DFT results

HfVCSi (P4/mmm); PET-OMat-S (machine-learned potential); lowest optical-branch frequency at the BZ center (negative for an imaginary mode): -225.6 cm-1
InB3N4 (P-43m); GFN1-xTB (tight binding); volume per atom: 8.2 Å³/atom
omega-phase titanium, pressure: 12 GPa; MEAM (force field) (remark: without LO-TO splitting); top zone-centre optical mode: 288 cm-1
trigonal ZnMgSSe (#156), pressure: 3 GPa; LDA; reciprocal of the direction-averaged inverse hole effective mass: 0.498 mₑ